{"compound": "gas-phase proton-transfer reaction Ti(NH2)3I + NH3 → Ti(NH2)4 + HI", "method": "collision-limit rate theory on PW6B95-D3(BJ)//ωB97X-D3(BJ)", "remark": "the same calculation in ωB97M-V missed its lab check on rates; no saddle was found, and the real rate may be far lower", "common logarithm of an upper bound on the second-order rate coefficient in cm³ molecule⁻¹ s⁻¹ at 100 °C in the infinite-pressure limit": -22.7, "common logarithm of an upper bound on the second-order rate coefficient in cm³ molecule⁻¹ s⁻¹ at 200 °C in the infinite-pressure limit": -19.8, "common logarithm of an upper bound on the second-order rate coefficient in cm³ molecule⁻¹ s⁻¹ at 300 °C in the infinite-pressure limit": -17.8, "common logarithm of an upper bound on the second-order rate coefficient in cm³ molecule⁻¹ s⁻¹ at 400 °C in the infinite-pressure limit": -16.4}
{"compound": "bare rutile-phase TiO2(110) slab", "system": "etch step *Ti + *OH + HF(g) → *Ti-F + H2O(g) (HF turning OH into H2O; once the site has reacted with 1 HF), 1.15 nm^2 surface supercell", "method": "rev-vdW-DF2//r2SCAN+rVV10", "remark": "not checked against measurements; sensitive to the slab's thickness", "energy change of reaction, separated reactants to products after desorption [eV]": 0.42, "reaction energy from the separated reactants to the separated products, at the best site found [eV]": -0.32, "reaction energy before product desorption, relative to the separated reactants [eV]": -1.07}
{"compound": "AlN", "space_group": "#216", "system": "substitutional Zn on the Al site at the (111) intrinsic stacking fault, charge state -1, relative to its bulk site on the lower-energy side of the polar fault", "method": "HSE06 on r2SCAN geometries (VASP)", "remark": "not checked against measurements; uncertain by about 0.02 eV from the potential step across the fault", "E_seg (hexagonal stacking, 0.3 Å from the fault midplane toward the cation face) [eV]": 0.371, "site energy E_site in hexagonal (ABA) stacking at a distance of 2.2 Å from the central plane of the fault in the anion-face direction [eV]": 0.087, "relative energy of the site in a cubic-stacked layer 4.7 Å from the fault centre towards the anion-terminated face [eV]": -0.013}
{"compound": "antipolar orthorhombic (Pbca) ZrO2 with Al on 6.25% of the cation sites, Si on 3.12% of the cation sites and compensating vacancies on 1.56% of the O sites", "system": "stress-free, one quasi-random Zr29Al2SiO63 cell", "method": "r2SCAN+rVV10", "effective coordination number of oxygen": 3.2, "average bond length lav of O [Å]": 2.096}
{"compound": "reaction RuCp2* → Ru(Cp)* + (Cp)* on Ru(10-15) precovered with 8.9 CO per nm²", "system": "cell cross-section 1.69 nm^2", "method": "RPBE//rev-vdW-DF2", "remark": "an adsorbate's ring lies on the surface, and has nearly left its metal; the saddle has no imaginary mode on a rigid slab; the reactant is unbound in this method, so this means little", "transition-state energy relative to the adsorbed reactant [eV]": 1.07}
{"compound": "interstitial F near the interface of amorphous SiO2 on amorphous InGaZnO4", "system": "1.7 Å into the amorphous InGaZnO4 from interface 2, bonded to 1 Ga + 1 Zn at charge +1, bonded to 1 In + 1 Zn at charge -1, Fermi level at the VBM of amorphous InGaZnO4, against F2 molecules", "method": "HISS", "remark": "one site in one model; its depth differs with its charge; not checked against measurements", "E^f (q = -1) [eV]": 0.16}
{"compound": "Si3N4 layer on the (001) surface of silicon", "system": "added F atom (bonded to 1 Si at 1.62 Å; 0.2 Å into the Si from the interface) at an N vacancy with added 2 F (charge 0; spin moment 1 μB; at the interface) in a stack", "method": "r2SCAN ΔSCF on HSE06 geometries", "remark": "atoms' shifts narrowly missed their lab check; one small model of the interface; the mean of any spin-split line", "F 1s peak position in binding energy (zero at the Si VBM, one-point experimental calibration) [eV]": 685.24}
{"compound": "layered hexagonal (held flat) AlN with Zn on 8.33% of the cation sites and Hf on 8.33% of the cation sites", "system": "clamped to the wurtzite phase's (0001) plane at +3% biaxial strain, one quasi-random Al40Zn4Hf4N48 cell", "method": "r2SCAN+rVV10", "V per cation [Å3]": 20.04, "axial ratio c/a": 1.341, "average in-plane stress (positive = tensile, negative = compressive) [GPa]": -10.9}
{"compound": "rearranged form of bare monoclinic HfO2(001), then modified (O replaced by 2 F: 0.9 per nm²)", "system": "recoil ejection of Hf from the surface, kick along the outward normal to the Hf atom, which has 5 Hf-O and 1 Hf-F bonds to the surface and lies 1.20 Å below the highest atom, 1.06 nm² cell at 0 K, one trajectory after a recoil of 18.36 eV, the departing fragment being the kicked atoms with any ligands that hung on them, less any that have broken away", "method": "r2SCAN molecular dynamics", "fragment rise at 115.26 fs [Å]": 3.53, "fragment rise at 145.26 fs [Å]": 4.01, "fragment rise at 180.13 fs [Å]": 4.51, "fragment rise at 219.9 fs [Å]": 5.02}
{"compound": "a-In-Ga-O (cation ratio In:Ga = 1:5)", "system": "O atom (bonded to 2 Ga at 1.77 to 1.79 Å), undefected host, quenched structure no. 4", "method": "DFT (r2SCAN)", "remark": "such values missed their lab check; a learned potential made the glass", "electric quadrupole coupling constant C_Q of the O-17 nucleus [MHz]": 5.10, "EFG tensor asymmetry": 0.65}
{"compound": "amorphous indium gallium zinc oxide with an atomic ratio of In:Ga:Zn = 3:2:1", "system": "Ga atom (bonded to 4 O; 3.72 Å from the defect) at interstitial H (charge -1; as a hydroxyl; nearest metals Ga at 2.3 Å, Zn at 2.6 Å, In at 2.7 Å, Ga at 2.7 Å and Ga at 3.0 Å)", "method": "LAK on r2SCAN geometries", "remark": "such values missed their lab check; a learned potential made the glass; it may ionize in a larger cell; metals trap two of the electrons, and in HSE06 such forms are almost never as stable as charge +1", "gallium-71 quadrupolar coupling C_Q [MHz]": 23.9}
{"compound": "amorphous Ga-Zn oxide (Ga:Zn = 5:1)", "system": "H atom (neighbours Zn at 1.61 Å (which has 3 O), Ga at 1.75 Å (4 O); nearest O at 2.35 and 2.41 Å) at interstitial H (charge -1; as H on metal; nearest metals Zn at 1.6 Å, Ga at 1.7 Å, Ga at 3.0 Å, Ga at 3.1 Å and Ga at 3.6 Å)", "method": "HSE06 on r2SCAN geometries", "remark": "such values missed their lab check, which had only other elements; a learned potential made the glass; usually not the lowest form at this charge", "nuclear quadrupole coupling constant C_Q of ²H [MHz]": 0.067, "EFG tensor asymmetry": 0.44}
{"compound": "the intermediate in the aqueous cleavage of the Si-O bond of Si(OH)2F-OSi(OH)3 (a cluster model of SiO2) by H3PO4", "system": "2 further explicit waters, etchant at 1 mol/L, associative path; at this point: adduct", "method": "ωB97M-V/SMD//B3LYP-D4", "WBI(Si–O_leaving)": 0.65, "charge of the central Si in Knizia's intrinsic atomic orbital scheme [e]": 1.94, "leaving-oxygen IAO charge [e]": -1.02}
{"compound": "added rhodium atom in sp²-hybridized amorphous BN", "system": "charge state -1, averaged over the lowest-energy site in each cell", "method": "DFT (r2SCAN)", "remark": "the glass is a bond-switching model", "net atomic charge of Rh from Bader analysis [e]": -0.06, "net spin magnetization [μ_B]": 0.0}
{"compound": "phosphorus adatom on platinum (111)", "method": "transition-state theory on RPBE with r2SCAN+rVV10's prefactor", "remark": "the same calculation in r2SCAN+rVV10 missed its lab check on barriers", "adatom hop rate per path along the easy diffusion direction at 25 °C [s⁻¹]": 12000, "adatom hop rate per path along the easy diffusion direction at 100 °C [s⁻¹]": 670000, "adatom hop rate per path along the easy diffusion direction at 250 °C [s⁻¹]": 6.7e+07, "adatom hop rate per path along the easy diffusion direction at 400 °C [s⁻¹]": 8.7e+08}
{"compound": "reaction of HF with Zn(OH)(H2O)2–TeH (model compound for ZnTe) that cleaves the Zn–Te linkage in aqueous solution", "system": "3 additional explicit water molecules, 1 M etchant, pathway in which the metal first binds the incoming group", "method": "ωB97M-V/C-PCM//B3LYP-D4", "remark": "this method missed its lab check; a structure keeps a stray imaginary mode; the metal has fewer neighbors than in many solids, so may react far more easily than its film; the metal may hold too few waters; ωB97M-V's barriers on metals are below measured ones", "effective activation Gibbs energy at 25 °C (maximum rise above the lowest preceding minimum, reactants included) [kJ/mol]": 49.7, "log10(k_Eyring/s⁻¹) per bond at 25 °C with 1 mol/L etchant": 4.1}
{"compound": "S_O defect near the amorphous Al2O3/1L MoS2 interface", "system": "distance to interface 1 = 1.0 Å, in a-Al2O3, Al coordination number 3", "method": "HSE06+D3(BJ)", "remark": "one site in one model; a metastable level; includes a wider rearrangement of the stack; not converged with the cell's size; this method missed its lab check", "ΔQ (+1/0) [amu^½ Å]": 2.4}
{"compound": "(2×1)-reconstructed Ge(100) surface with one OH/H pair on every dimer and all OH on the same side of the row", "system": "etch step (*Ge)2(*GeH)Ge(OH) + H2O(g) → (*Ge)2Ge(OH)2 + *GeH2 (H2O breaking the Ge-Ge dimer bond), at the Ge whose 2.51 Å bond ruptures, initially bound to O at 1.80 Å and to Ge at 2.44, 2.45 and 2.51 Å, lateral cell area 1.28 nm²", "method": "RPBE//r2SCAN+rVV10", "remark": "r2SCAN+rVV10 missed its lab check on barriers", "activation energy from the adsorbed state [eV]": 1.34, "TS energy relative to isolated reactants [eV]": 1.04, "backward barrier [eV]": 0.63}
{"compound": "surface reaction SiH2Cl2* → SiHCl2* + H* on the (110) face of CsCl-type RuSi with mixed Ru–Si termination and 6.2 preadsorbed CO per nm²", "system": "cell cross-section 0.97 nm^2", "method": "harmonic transition-state theory on RPBE//rev-vdW-DF2", "remark": "the reactant is unbound in this method, so this means little", "log10 of the forward rate constant in s⁻¹ at 200 °C": 6.0, "log10 of the forward rate constant in s⁻¹ at 300 °C": 7.2, "log10 of the forward rate constant in s⁻¹ at 400 °C": 8.1}
{"compound": "second transition state in the aqueous cleavage of the Si-O bond of Si(OH)3-OGe(OH)3 (a cluster model of SiGe's oxide) by two HF", "system": "3 further explicit waters, etchant at 1 mol/L, its parts already together, associative path; at this point: Si-O breaks and H transfer", "method": "ωB97M-V/SMD//B3LYP-D4", "WBI(Si–O_leaving)": 0.19, "charge of the central Si in Knizia's intrinsic atomic orbital scheme [e]": 1.97, "leaving-oxygen IAO charge [e]": -0.84}
{"compound": "amorphous HfF4", "system": "ligand transfer F* + TiCl4 → Cl* + TiFCl3, which hands Cl to a top Hf atom (originally bonded to 6 F), 1.39 nm^2 surface supercell", "method": "HSE06-D3(BJ)//r2SCAN+rVV10", "remark": "r2SCAN+rVV10 missed its lab check on barriers; a higher saddle may lie on the way; a lower path may exist; a more strongly bound state lies off this path; one site of one small amorphous model", "maximum energy climb along the path through desorption, from any state to a later one [eV]": 0.83}
{"compound": "amorphous In-Ga oxide (In:Ga = 2:1)", "system": "H atom (neighbours Ga at 1.65 Å (which has 4 O), In at 2.18 Å (5 O); nearest O at 2.38 and 2.54 Å) at an O vacancy holding one H (charge +1; as H on metal; the missing O was bonded to 1 In and 2 Ga; nearest metals In at 1.6 Å, Ga at 1.9 Å, Ga at 3.2 Å, In at 3.2 Å and Ga at 3.3 Å)", "method": "HSE06 on r2SCAN geometries", "remark": "such values missed their lab check, which had only other elements; a learned potential made the glass; includes a lasting rearrangement of the glass", "nuclear quadrupole coupling constant C_Q of ²H [MHz]": 0.054, "EFG tensor asymmetry": 0.40}
{"compound": "quartz (SiO2)", "space_group": "#154", "system": "nitrogen-on-oxygen substitution adjacent to a sodium interstitial, charge -1, spin 1/2, about C1 symmetry, nucleus: O with 2 Si at 1.59 to 1.76 Å and 1 Na at 2.27 Å, 1.76 Å from the atom with the most spin", "method": "PBEsol on HSE06 geometries", "remark": "this charge is never the stable one", "isotropic ¹⁷O hyperfine constant A_iso [MHz]": -162, "anisotropic ¹⁷O hyperfine coupling constant b (A∥ = a + 2b) [MHz]": -14.7, "nuclear quadrupole coupling constant of ¹⁷O [MHz]": -4.60, "local spin population from Voronoi analysis [electrons]": 0.115}
{"compound": "Ge dangling bond bonded to two O atoms and one Ge atom near the interface between GeO2 and Ge(001) in model 2", "system": "1.1 Å into the amorphous GeO2 from interface 1, total charge 0, reaction: Ge-H → H in one of that atom's back bonds", "method": "RPBE + transition-state theory with a kT/h prefactor", "remark": "one path at one site in one model; the bonds that change differ from those named; not checked against measurements", "log10(k_forward [s⁻¹]), ZPE included, at 125 °C": -3.7, "log10(k_forward [s⁻¹]), ZPE included, at 400 °C": 3.3, "log10 kr (s⁻¹, ZPE-corrected, T = 125 °C)": 4.2, "log10 kr (s⁻¹, ZPE-corrected, T = 400 °C)": 8.0}
{"compound": "the reaction Hf(NH3)I* → HfI* + NH3* on Hf/N-terminated HfN(100)", "method": "RPBE//rev-vdW-DF2", "remark": "this method puts whole depositions too far uphill", "energy change of the surface reaction, each species adsorbed on its own [eV]": 0.27}
{"compound": "Ti(CH3)2* + H* -> Ti(CH3)* + CH4* on Si/Ti-terminated C54 TiSi2 (131) (lattice parameters a < b < c)", "method": "harmonic transition-state theory on r2SCAN+rVV10//rev-vdW-DF2", "remark": "the same calculation in rev-vdW-DF2 missed its lab check on barriers; the saddle is only one stage's, and another may be higher; DFT didn't follow the whole path", "200 °C forward rate constant per site at unit coverages, log10(k/s⁻¹)": -2.2, "300 °C forward rate constant per site at unit coverages, log10(k/s⁻¹)": 0.6, "400 °C forward rate constant per site at unit coverages, log10(k/s⁻¹)": 2.5, "log10(k_rev/s⁻¹) at 300 °C, per site at unit coverages": 5.2}
{"compound": "amorphous indium gallium zinc oxide with an atomic ratio of In:Ga:Zn = 3:1:1", "system": "In atom (bonded to 6 O; 3.57 Å from the defect) at an O vacancy holding one H (charge +1; as H on metal; the missing O was bonded to 1 In and 2 Ga; nearest metals Ga at 1.9 Å, Ga at 2.2 Å, In at 2.8 Å, In at 3.4 Å and In at 3.5 Å)", "method": "DFT (r2SCAN)", "remark": "not checked against measurements; a learned potential made the glass; without the cell's charged background, about 0.2 eV higher per unit of positive charge; with the core hole its sign may differ", "ΔEB(In 1s, initial state) with respect to the pristine-film In average [eV]": 0.02, "initial-state ΔBE(In 1s) vs. the same atom without the defect [eV]": 0.06}
{"compound": "gas-phase proton-transfer reaction MoO2F2 + H2O2 → MoO2(OOH)F + HF", "method": "ωB97M-V//ωB97X-D3(BJ)", "remark": "this method missed its lab check on activation energies", "enthalpy of activation at 298 K (singlet pathway, from separated reactants) [kJ/mol]": 24.5}
{"compound": "fluorinated monoclinic HfO2(-111), with 18.3 F per nm²", "system": "reaction Hf* + 4 F* + 2 CH3SH(g) → Hf vacancy + HfF2(SCH3)2(g) + 2 HF(g) at a top Hf atom (originally bonded to 6 F; already out on the surface, 6.3 Å from its lattice site), in a rebuilt form of the surface, 1.31 nm² cell", "method": "ωB97M-V//r2SCAN+rVV10", "remark": "r2SCAN+rVV10 missed its lab check on which materials etch; the surface has many rebuilt forms, and lower ones may exist; the surface is metastable, as it has a lower form", "overall ΔE per removed atom [eV]": 4.47}
{"compound": "a-Al2O3 on a-In3GaZn2O8", "system": "O atom (bonded to 1 H at 1.00 Å and 3 In at 2.23 to 2.33 Å; bonded to the added H; 5.8 Å into the amorphous In3GaZn2O8 from the interface) at an O vacancy with added 2 H (charge +4; 6.8 Å into the amorphous In3GaZn2O8 from the interface) in a stack", "method": "HSE06 ΔSCF", "remark": "atoms' shifts narrowly missed their lab check; one small model of the interface; includes a wider rearrangement of the stack; an unsure alignment; the passivant doesn't stay bonded at the defect; the defect has rebonded away from its first site", "ΔBE(O 1s) vs. the interior mean of defect-free amorphous In3GaZn2O8 [eV]": 1.73}
{"compound": "a-La2Hf2O7", "system": "reaction La-O + NH3 → La-NH2 + H-O of one molecule with one La-O bond, single La–O bond (2.41 Å) chosen for low TS and product energies, attacked La with 6 O neighbours, leaving O with 1 Hf and 2 La neighbours at angles of 86° and 117° to the bond", "method": "r2SCAN+rVV10", "remark": "this method missed its lab check on reaction energies; a learned potential made the glass; other bonds change too; the search is unsure in glasses with a metal; the energy may include a settling of the glass", "energy of the product minus that of the free molecule plus the empty glass [eV]": -0.21}
{"compound": "a-Ga-Zn-O (cation ratio Ga:Zn = 1:1)", "system": "Zn atom (with a share of the trapped electrons; neighbours O at 1.95 and 2.10 Å; nearest metal Zn at 2.48 Å; 1.43 Å from the defect) at an O vacancy (charge 0; the missing O was bonded to 1 Ga and 3 Zn; nearest metals Zn at 1.4 Å, Zn at 1.8 Å, Zn at 2.1 Å, Ga at 2.2 Å and Ga at 3.5 Å)", "method": "HSE06 ΔSCF on r2SCAN geometries", "remark": "not checked against measurements; a learned potential made the glass", "core-electron binding energy shift ΔCEBE of Zn 2p from the Zn mean in the defect-free film [eV]": -0.01}